SiC [P63mc], Cl on C's site at the Si core of the basal 90° Shockley partial, 4H polytype, Burgers vector 1/3⟨1-100⟩, line along ⟨11-20⟩, glide plane (0001), core structure: glide set, with the single-period reconstruction, one defect per 12.3 Å of line; HSE06 on r²SCAN geometries (remark: not checked against measurements; an electronic state is unsure); most stable charge state (at the core, Fermi level at mid-gap) 1 e; most stable charge state (in the bulk, Fermi level at mid-gap) 3 e; transition level above the bulk valence band (+3/+1, at the core) 1.42 eV; transition level above the bulk valence band (+3/+2, in the bulk) 1.85 eV; transition level above the bulk valence band (+2/+1, in the bulk) 2.23 eV; transition level above the bulk valence band (+1/0, in the bulk) 2.52 eV
Si [Fd-3m, #227], interstitial argon atom at a pure-edge Lomer dislocation, Burgers vector 1/2⟨110⟩, line along ⟨110⟩, glide plane (001), core structure: 5/7 ring, one defect per 15.4 Å of line; HSE06 on r²SCAN geometries (remark: not checked against measurements; the crystal between the cell's cores is strongly sheared); most stable charge state (at the core, Fermi level at mid-gap) 0.00 e; most stable charge state (in the bulk, Fermi level at mid-gap) 0.00 e; transition level above the bulk valence band (+2/+1, in the bulk) 0.14 eV; transition level above the bulk valence band (+1/0, in the bulk) 0.29 eV
GaN [P6_3mc, #186], O interstitial at a threading edge dislocation, Burgers vector 1/3⟨11-20⟩, line along [0001], glide plane (1-100), core structure: 8 ring, one defect per 10.4 Å of line; HSE06 on r²SCAN geometries (remark: not checked against measurements); most stable charge state (at the core, Fermi level at mid-gap) 0.00 e; most stable charge state (in the bulk, Fermi level at mid-gap) 0.00 e; transition level above the bulk valence band (+2/0, at the core) 1.05 eV; transition level above the bulk valence band (+2/0, in the bulk) 1.50 eV; transition level above the bulk valence band (0/-2, in the bulk) 2.81 eV